Simulation summary

The (110) surface of KNaAu2 [P4/mmm] (8.0 Å film) was studied in DFT (LDA) (remark: doubtful: it includes the strain energy of another functional's geometry), where its surface energy equals 0.36 J m-2.